Within r2SCAN, an O atom (bonded to 2 In and 1 Ga at 1.84 to 2.12 Å) in amorphous InGaZnO4 (defect-free, quenched sample 2) (remark: such values missed their lab check; a learned potential made the glass) is found to have a quadrupole coupling C_Q of ¹⁷O of 5.23 MHz and a field-gradient asymmetry η of 0.59.